Computed values

compound, space group, system, theory, result
orthorhombic calcium ferrate(IV), -, "double counting: following, kelvin: 600", PBEsol+DMFT at 600 K, magnetic ions' share of the states at the poorer edge of that gap 0.0 %
Ni3K2S2, R-3m, -, DFT-r2SCAN, net moment 0.29 μB per atom
Ni2YLaP2, P-3m1, -, DFT-r2SCAN, energy of formation -1.30 eV per atom
YIr2In7, I4/mmm, -, DFT-r2SCAN, volume 22.6 Å³ per atom